First-principles data

wz-Al0.67Sc0.33N with a cation-site B concentration of 16.7% (-3% biaxially strained (0001) film, disorder represented by a single Al24Sc16B8N48 SQS, concerted polarization flip through the flat-layered hexagonal structure) was studied in r2SCAN meta-GGA (remark: the same calculation in r2SCAN+rVV10 missed its lab check; real films switch at far lower fields), where its forward-switching intrinsic E_c, from the steepest gradient of the energy–polarization path equals 35.2 MV/cm and its intrinsic E_c from the steepest slope of the path (backward) equals 30.3 MV/cm.